Si: the Si(001) surface with 2 B, 1 P and 2 H added, and 2 Si removed, structure ce6961 was studied in r2SCAN, where its energy relative to the starting structure equals -3.72 eV.